HfZr2Ni4Bi2Sb2 (I-42m)
functional: r2SCAN
theoretical minimum direct energy gap: 1.15 eV
theoretical band gap with SOC: 0.49 eV

IrRhBr6 (C2)
functional: HSE06
theoretical minimum direct energy gap: 2.45 eV
theoretical band gap with SOC: 2.24 eV
theoretical lowest direct bandgap including spin-orbit interaction: 2.34 eV

WTiZn2O6 (R3)
functional: HSE06
theoretical minimum direct energy gap: 1.12 eV

CsCeVS4 (P21/m)
functional: HSE06
theoretical minimum direct energy gap: 1.77 eV